Computed values

[PBEsol] CoCu (Pmmn) (remark: doubtful): mean carrier speed at the Fermi energy = 3.040 10⁵ m/s